Computed values

Task: estimate the r2SCAN ΔSCF on r2SCAN+rVV10 geometries result for an N atom (in C6H19GaN3; bonded to 2 C and Ga; accepting an H bond from O) of reacted Ga(NMe2)3 (turned into C6H19GaN3 (with H from the slab, on O)) on hydroxylated α-cristobalite SiO2(101) (single silanols, 4.9 OH/nm²) (coverage 0.61 per nm²) (remark: not checked against measurements; other products may be lower).
Answer: core-level N 1s binding-energy shift (relative to N bonded to 2 C and Ga in gaseous Ga(NMe2)3) 0.82 eV, initial-state part of the N 1s shift (relative to N bonded to 2 C and Ga in gaseous Ga(NMe2)3) 1.35 eV and final-state (screening) part of the N 1s shift (relative to N bonded to 2 C and Ga in gaseous Ga(NMe2)3) -0.53 eV

Task: estimate the HSE06 ΔSCF on r2SCAN+rVV10 geometries result for an N atom (in CH5AlN; bonded to 2 H and Al; accepting 3 H bonds from N) of the adsorbed product of the step N-AlMe2* + NH3 → N-AlMe(NH2)* + CH4 (earlier: AlMe3 monomer binds at N-H and loses Me as CH4) on (0001) surface of β-Si3N4 with NH2 and NH coverages of 6.0 and 6.0 nm⁻² (coverage 0.67 per nm²) (remark: not checked against measurements; the product may have lower forms).
Answer: core-level N 1s binding-energy shift (relative to N bonded to 3 H in gaseous NH3) -3.80 eV

Task: estimate the HSE06 ΔSCF on r2SCAN+rVV10 geometries result for an N atom (bonded to 2 C and Si; one of 2 alike) of intact adsorbed SiH(NMe2)3 on hydroxylated monoclinic HfO2(-111), with 2.3 terminal OH and 2.3 bridging OH per nm² (coverage 0.76 per nm²) (remark: not checked against measurements).
Answer: core-level N 1s binding-energy shift (relative to N bonded to 2 C and Si in gaseous SiH(NMe2)3) 0.05 eV

Task: estimate the PBEsol ΔSCF on r2SCAN+rVV10 geometries result for an N atom (in C6H19N2Si, which has no bond to the surface; bonded to 2 C and Si) of reacted SiMe2(NMe2)2 (turned into C6H19N2Si (with H from the slab, with no bond to the surface)) on Ru(0001), with a full layer of H in fcc hollows (coverage 0.99 per nm²) (remark: not checked against measurements; other products may be lower; the hole is probably overscreened in this small cell; a charge-transfer final state, so the main line may lie higher).
Answer: core-level N 1s binding-energy shift (relative to N bonded to 2 C and Si in gaseous SiMe2(NMe2)2, after adding the adsorbate-free surface's work function) 1.60 eV